Simulation summary

Q: What does DFT (r2SCAN) give for tetragonal InAlSb2 [P-4m2]?
A: The ε_elec from r2SCAN is 11.98.

Task: estimate the r2SCAN+rVV10 result for a (010)-oriented monoclinic As4Te5Se surface [Cm].
Answer: surface formation energy 0.44 J/m^2

Q: What does RPBE give for Ta4Nb2W3 [P-3m1]?
A: The E_ads of CO (RPBE) is -2.029 eV.

Q: What does r2SCAN+rVV10 give for a (101)-oriented tetragonal Cu2GaAlSe4 surface [I-4]?
A: The E_vac − E_CBM (semilocal DFT) is 4.04 eV and the depth of the valence band maximum below the vacuum level in semilocal DFT is 5.20 eV.